an O vacancy near the interface of HfO2/SiO2 on Si0.5Ge0.5(001) strained to Si, 0.7 Å into the amorphous SiO2 from interface 1, the upper (001) face of Si0.5Ge0.5 against SiO2, total charge 0, reaction: Si-Si + H2O → Si-OH + H-Si
functional: r2SCAN+rVV10
remark: one path at one site in one model; not checked against measurements
energy of the initial state relative to the neutral site alone and H2O in the gas: -0.38 eV
energy of the transition state relative to the neutral site alone and H2O in the gas: 0.43 eV
energy of the final state relative to the neutral site alone and H2O in the gas: -1.67 eV